First-principles data

According to rev-vdW-DF2, the bond scission of adsorbed MoO(OH) that gives MoO₂* and H* on molybdenum (110) (remark: this method missed its lab check) has a forward activation barrier from the adsorbed reactant of 0.64 eV.

At the rev-vdW-DF2 level, the bond scission of adsorbed CH₂CO that gives CHCO* and H* on ruthenium (10-11) (remark: this method missed its lab check) shows a forward activation barrier from the adsorbed reactant of 0.52 eV and an apparent activation barrier, referenced to the gas-phase reactant of -2.06 eV.